Computed values

CdGa4P4Te [R3m] / DFT (PBEsol) / ΔH$_{f}$: -0.31 eV atom⁻¹
trigonal Cl6 K2 Sn1 [P$\bar{3}$m1] / DFT (PBEsol) / ΔH$_{f}$: -1.51 eV atom⁻¹; vs experiment: Cl6 K2 Sn1 (Fm-3m): formation enthalpy -1518 kJ/mol (single crystal, 298 K)
tetragonal Cl2 F1 H1 Sr2 [P$\bar{4}$m2] / DFT (r2SCAN) / ΔH$_{f}$: -2.71 eV atom⁻¹
monoclinic Ca2 Hf1 Sb4 Zr1 [P2/m] / AM05 (remark: doubtful: it includes the strain energy of another functional's geometry) / ΔH$_{f}$: -0.76 eV atom⁻¹
orthorhombic Fe1 P2 [Immm] / DFT (r2SCAN) (remark: doubtful: it relaxed to a cell whose proportions differ from the given one's by over 8%) / ΔH$_{f}$: -0.06 eV atom⁻¹; vs experiment: Fe1 P2 (Pnnm): formation enthalpy -46 kcal/mol, or -0.665 eV/atom (298 K)
orthorhombic As1 Ge2 P1 Ru4 Sr2 [Amm2] / DFT (PBEsol) / ΔH$_{f}$: -0.68 eV atom⁻¹
tetragonal Al1 Pd1 Rh2 [P4/mmm] / RPA@r2SCAN / ΔH$_{f}$: -0.48 eV atom⁻¹
monoclinic Al4 N3 Sb1 [Pm] / DFT (LDA) / ΔH$_{f}$: -0.96 eV atom⁻¹